- Si2GeSn in P-4m2, neutral Ge-on-Sn antisite, 32-atom cell, from the pure elements: GGA-PBE E_f -0.3 eV
- CdCl2-type NiCl₂ in R3̄m, no. 166: r2SCAN0 net magnetization 0.7 μB per atom